| Compound | Symmetry | Method | Average volume per atom [Å³ per atom] |
|---|---|---|---|
| GaAl5N6 | P31m | r2SCAN | 10.6 |